First-principles data

PBE0@PBE gives a 2D sheet of Hf2Se3S a CBM depth below vacuum of 4.40 eV.
LDA predicts that a 2D sheet of TaInPCl (remark: doubtful) has a CBM depth below vacuum of 4.30 eV.
PBE gives a 2D sheet of MoSeTe a CBM depth below vacuum of 3.87 eV.
PBEsol gives a 2D sheet of SnGeS2Se2 (remark: doubtful) a CBM depth below vacuum of 5.83 eV.
r2SCAN predicts that a 2D sheet of mercuric bromide (HgBr2) has a CBM depth below vacuum of 4.80 eV.
LDA gives a 2D sheet of HfZrSnSe6 (biaxially strained in plane by +3%) a CBM depth below vacuum of 5.67 eV.
HSE06@PBE predicts that a 2D sheet of WMoS4 has a CBM depth below vacuum of 3.60 eV.
PBEsol gives a 2D sheet of tungsten ditelluride (WTe2) a CBM depth below vacuum of 3.55 eV.
HSE06@PBE gives a sheet of Hf2SnS3Se3 (+3% biaxial strain in its plane) a CBM depth below vacuum of 5.30 eV.
r2SCAN predicts that a sheet of MoS2 (+3% uniaxial strain along a shortest lattice vector, other dimensions held) has a CBM depth below vacuum of 4.63 eV.
MS2 predicts that a sheet of SnSSe (remark: doubtful) has a CBM depth below vacuum of 4.90 eV.
SCAN predicts that a sheet of Ge2SSe has a CBM depth below vacuum of 3.23 eV.